Calculated properties

* atomic O adsorbed on amorphous SiO2 with 2.1 OSiMe3 and 2.1 OH per nm², surface concentration 0.69E14 cm-2: RPBE-D3//r2SCAN+rVV10 (remark: not checked against measurements; distant slab atoms move, so it may depend on the cell's size; one small patch, and a learned potential made the glass; the surface is metastable, as it has a lower form; at best metastable, as a reacted form is lower in r2SCAN+rVV10; a bond of the surface opens) E_slab+ads − E_slab − E_ads,free -1.84 eV, energy of adsorption from half an isolated O2 molecule 1.06 eV
* clean (10-10)-oriented AlN surface, C atom (bonded to 3 H and Al) of intact adsorbed AlMe2Cl, areal coverage of 1.08 per square nanometer: r2SCAN+rVV10 (remark: at best metastable, as a reacted form is lower) min. C-H bond distance 1.09 Å, largest bonded C–H distance 1.10 Å, bond distance R(C–Al) 1.94 Å, height relative to the topmost heavy atom of the surface before adsorption 3.2 Å
* amorphous In-Ga-O with In:Ga = 3:1, O atom (bonded to 4 In; 2.64 Å from the defect) at interstitial H (charge -1; as H on metal; nearest metals In at 1.9 Å, In at 2.0 Å, In at 3.2 Å, In at 3.4 Å and In at 3.5 Å): HSE06 on r2SCAN geometries (remark: such values missed their lab check; a learned potential made the glass; usually not the lowest form at this charge) C_Q (e²qQ/h) of ¹⁷O 2.54 MHz
* the reaction Ir(Me-amd)* + H* → Ir* + HMe-amd* on Ir(111), HMe-amd: N,N'-dimethylacetamidine, Me-amd: N,N'-dimethylacetamidinate: RPBE//rev-vdW-DF2 (remark: the saddle is only one stage's, and another may be higher; DFT didn't follow the whole path) activation energy E_a (reference: reactants adsorbed separately) 1.90 eV